Simulation summary

| compound | symmetry | system | theory | result |
|---|---|---|---|---|
| Hf$_3$Zr$_3$PdSb$_2$ (hafnium zirconium palladium antimonide) | P$\bar{6}$2m, No. 189 | +3% equibiaxial strain in (0001) | DFT-r2SCAN | lattice constant a 8.019 Å; lattice constant c 3.593 Å; density 9.618 g/cm³; mean distance to the nearest neighbour 2.878 Å; shortest distance from Zr to its first shell of neighbours 3.028 Å; longest distance from Zr to its first shell of neighbours 3.593 Å |
| C$_8$H$_6$N$_2$S$_6$ | P2$_1$/c, No. 14 | at 1 GPa | HSE12s | computed band gap 1.0 eV |